[ωB97X-D3(BJ)] gaseous WHF4, name: tetrafluorohydridotungsten: net atomic charge of tungsten in the Hirshfeld scheme = 0.82 e, net atomic charge of hydrogen in the Hirshfeld scheme = -0.04 e, lowest net atomic charge on F from Hirshfeld population analysis = -0.24 e, most positive Hirshfeld charge on a single F atom = -0.15 e, Hirshfeld ρs(W) = 0.80, Hirshfeld ρs(H) = 0.01
[ωB97X-D3(BJ)] gaseous W(CO)(PH3), name: carbonyl(phosphine)tungsten: net atomic charge of tungsten in the Hirshfeld scheme = 0.17 e, sum of Hirshfeld atomic charges over the CO ligand = -0.31 e, phosphine Hirshfeld charge = 0.14 e, Hirshfeld ρs(W) = 1.92, Hirshfeld spin population on the carbonyl ligand = -0.03, Hirshfeld spin population summed over the atoms of the phosphine ligand = 0.11
[ωB97X-D3(BJ)] gaseous WOCl4(SMe2)⁻, doublet, anion of: tetrachloro(dimethyl sulfide)oxotungsten: net atomic charge of tungsten in the Hirshfeld scheme = 0.44 e, net atomic charge of oxygen in the Hirshfeld scheme = -0.31 e, lowest net atomic charge on Cl from Hirshfeld population analysis = -0.30 e, most positive Hirshfeld charge on a single Cl atom = -0.28 e, Hirshfeld charge on the dimethyl sulfide ligand = 0.01 e, Hirshfeld ρs(W) = 0.81
[ωB97X-D3(BJ)] gaseous WHF3, name: trifluorohydridotungsten: net atomic charge of tungsten in the Hirshfeld scheme = 0.72 e, net atomic charge of hydrogen in the Hirshfeld scheme = -0.07 e, Hirshfeld charge on each F atom = -0.21 e, Hirshfeld ρs(W) = 1.69, Hirshfeld ρs(H) = 0.03, Hirshfeld spin population per F atom = 0.09
[ωB97X-D3(BJ)] gaseous WO2H2⁻, doublet, anion of: dihydridodioxotungsten: net atomic charge of tungsten in the Hirshfeld scheme = 0.30 e, Hirshfeld charge on each O atom = -0.48 e, Hirshfeld charge on each H atom = -0.17 e, Hirshfeld ρs(W) = 0.90, Hirshfeld spin population per O atom = 0.01, Hirshfeld spin population per H atom = 0.04
[ωB97X-D3(BJ)] gaseous WF2Cl2⁻, doublet, anion of: dichlorodifluorotungsten: net atomic charge of tungsten in the Hirshfeld scheme = 0.16 e, Hirshfeld charge on each F atom = -0.23 e, Hirshfeld charge on each Cl atom = -0.35 e, Hirshfeld ρs(W) = 0.85, Hirshfeld spin population per F atom = 0.00, Hirshfeld spin population per Cl atom = 0.08
[ωB97X-D3(BJ)] gaseous WF(OH)⁺, quartet, cation of: fluoro(hydroxo)tungsten: net atomic charge of tungsten in the Hirshfeld scheme = 1.04 e, net atomic charge of fluorine in the Hirshfeld scheme = -0.12 e, total Hirshfeld charge on the hydroxido ligand = 0.07 e, Hirshfeld ρs(W) = 3.00, Hirshfeld ρs(F) = 0.01, integrated spin density on the OH ligand (Hirshfeld partitioning) = -0.01